Simulation summary

With r²SCANh, we obtain for calcite-type iron borate (R-3c, #167) (remark: in its own antiferromagnetic order) a net magnetic moment μ of 0.00 Bohr magnetons per atom.
Calculations on Ce6Si4S17 (P-1, #2) with RPBE yield a net magnetic moment μ of 0.15 Bohr magnetons per atom.